| crystal | case | theory | remark | result |
|---|---|---|---|---|
| acid hydrolysis of the Si–O bond in the SiO2 cluster model Si(OH)2F-OSiH3 by aqueous H3O⁺ | extra explicit waters: 6, etchant: 1 M, mechanism: associative | LC-ωPBE-D3(BJ)/SMD//B3LYP-D4 | this method missed its lab check; probably too high, as the hydronium must stay beside the bond | Gibbs free energy of the reactant complex relative to the separated reactants at 25 °C 20.3 kJ mol⁻¹; G_rel of the 1st TS (forming Si–O bond, 25 °C, zero at separated reactants) 59.5 kJ mol⁻¹; Gibbs free energy at 25 °C of adduct intermediate Int1 referenced to the infinitely separated reactants 41.6 kJ mol⁻¹; Gibbs free energy of the second intermediate (adduct) relative to the separated reactants at 25 °C 64.0 kJ mol⁻¹; Gibbs free energy change for forming the third intermediate (adduct) from the isolated reactants at 25 °C 66.9 kJ mol⁻¹; ΔG(TS4) vs. separated reactants (Si–O cleavage, 25 °C) 70.2 kJ mol⁻¹ |
| aqueous cleavage of the Si-O bond of SiF3-OSi(OH)3 (a cluster model of SiO2) by water (helped by NH4⁺) | extra explicit waters: 3, etchant: 1 M, mechanism: associative | ωB97M-V/C-PCM//B3LYP-D4 | this method missed its lab check | Gibbs free energy of the reactant complex relative to the separated reactants at 25 °C 21.2 kJ mol⁻¹; G_rel of the 1st TS (forming Si–O bond, 25 °C, zero at separated reactants) 33.4 kJ mol⁻¹; Gibbs free energy at 25 °C of adduct intermediate Int1 referenced to the infinitely separated reactants 24.9 kJ mol⁻¹; Gibbs free energy of the second transition state (H transfer) relative to the separated reactants at 25 °C 33.1 kJ mol⁻¹; Gibbs free energy of the second intermediate (adduct) relative to the separated reactants at 25 °C 24.2 kJ mol⁻¹; free energy of the H-transfer transition state TS3 relative to the isolated reactants at 25 °C 43.7 kJ mol⁻¹ |